r²SCAN+rVV10 gives Mo1 S4 Ti1 [#187] (under 2 GPa) a N(E$_F$) of 0.206 states/eV per atom.

PBEsol predicts that β-Sn-type InSb has a N(E$_F$) of 0.398 states/eV per atom and a mean carrier speed at the Fermi energy of 12.38 10⁵ m/s.

r2SCAN predicts that Ag1 Ni1 [#166] has a N(E$_F$) of 0.966 states/eV per atom and a mean carrier speed at the Fermi energy of 3.412 10⁵ m/s.

r2SCAN predicts that VWSb2 [P-3m1] has a N(E$_F$) of 1.115 states/eV per atom, a mean carrier speed at the Fermi energy of 2.355 10⁵ m/s, a spin polarisation near the Fermi level of -13.19 % and a maximum local spin moment of 1.904 μB.

rVV10 predicts that As1 Ga1 [#107] (under 1.5 GPa) has a N(E$_F$) of 0.470 states/eV per atom and a mean carrier speed at the Fermi energy of 7.775 10⁵ m/s.

RPBE gives C1 Zr1 [#194] a N(E$_F$) of 0.151 states/eV per atom, a mean carrier speed at the Fermi energy of 7.097 10⁵ m/s, a G$_{VRH}$ of 130.6 GPa, a VRH-averaged elastic modulus E of 324.8 GPa and a total energy with respect to the NaCl-type structure of 173.2 meV atom⁻¹. When C1 Zr1 (B1, Fm-3m) is measured, the Young's modulus is 400 GPa. When C1 Zr1 (Fm-3m) is measured, the shear modulus is 163.5 GPa (isotropic average).

revPBE predicts that Ga2NP [P3m1] (+3% biaxial strain in the (0001) plane) has a N(E$_F$) of 0.077 states/eV per atom.

revPBE predicts that Ag1 Ni2 Sn1 [#225] ((111) biaxial strain, ε$_∥$ = +2.4%, ε$_⊥$ = 0) has a N(E$_F$) of 0.629 states/eV per atom and a mean carrier speed at the Fermi energy of 5.729 10⁵ m/s.

PBE predicts that Fe3 Ni1 P1 [#221] has a N(E$_F$) of 1.203 states/eV per atom, a spin polarisation near the Fermi level of -66.03 % and a maximum local spin moment of 2.079 μB.

r2SCAN gives NiS [Fm-3m] (+1% biaxial strain in the (001) plane, other dimensions held) a N(E$_F$) of 0.638 states/eV per atom, a mean carrier speed at the Fermi energy of 7.014 10⁵ m/s, a ΔE vs. the undeformed cell of 2.464 meV atom⁻¹ and an average in-plane stress (σ$_{xx}$ + σ$_{yy}$)/2 (tensile > 0) of 3.353 GPa.

r2SCAN gives CdI2-type PtSe$_2$ a N(E$_F$) of 0.202 states/eV per atom and a mean carrier speed at the Fermi energy of 3.933 10⁵ m/s.

MS2 predicts that Co3 Ge2 Hf3 Si1 [#189] has a N(E$_F$) of 0.497 states/eV per atom and a spin polarisation near the Fermi level of -45.09 %.

LDA gives Cl1 Y1 [#166] a N(E$_F$) of 1.963 states/eV per atom and a mean carrier speed at the Fermi energy of 1.249 10⁵ m/s.

optB86b-vdW predicts that Co2 Fe2 Mn1 Ni1 Pd1 Pt1 [#160] has a N(E$_F$) of 1.218 states/eV per atom, a spin polarisation near the Fermi level of -66.54 % and a maximum local spin moment of 3.402 μB.

PBE+SOC gives B1 VC a N(E$_F$) of 0.535 states/eV per atom and a mean carrier speed at the Fermi energy of 4.906 10⁵ m/s.

rev-vdW-DF2 gives Mo1 S4 Ta1 [#187] (under 0.5 GPa) a N(E$_F$) of 0.420 states/eV per atom.

PBE gives Cu1 Mg1 Se2 [#156] (+3% [11-20]/[0001] shear strain) a N(E$_F$) of 0.608 states/eV per atom, a mean carrier speed at the Fermi energy of 3.207 10⁵ m/s, a ΔE vs. the undeformed cell of 0.492 meV atom⁻¹ and a shearing stress of 0.221 GPa.

LDA gives delta-TiN (under 9 GPa) a N(E$_F$) of 0.381 states/eV per atom and a mean carrier speed at the Fermi energy of 7.719 10⁵ m/s.

PW91 gives LaAgO2 [P-6m2] a N(E$_F$) of 0.049 states/eV per atom.

r2SCAN gives Al [Fm-3m] (-1.2% biaxial strain in the (110) plane) a N(E$_F$) of 0.377 states/eV per atom and a mean carrier speed at the Fermi energy of 14.92 10⁵ m/s.

LDA predicts that Cs2GeBrI5 [I4mm] (on the lattice of Cs2SnBrI5) has a N(E$_F$) of 0.235 states/eV per atom.

rVV10 predicts that Bi1 Pb1 Pd1 [#107] (+1.5% biaxial strain parallel to (001)) has a N(E$_F$) of 0.431 states/eV per atom and a mean carrier speed at the Fermi energy of 8.505 10⁵ m/s.

r2SCAN predicts that Ce1 Eu3 O4 [#38] (under 15 GPa) has a N(E$_F$) of 0.502 states/eV per atom, a spin polarisation near the Fermi level of 92.87 % and a maximum local spin moment of 6.432 μB.

LAK predicts that Mn1 Sb2 W1 [#164] has a N(E$_F$) of 1.394 states/eV per atom and a maximum local spin moment of 3.760 μB.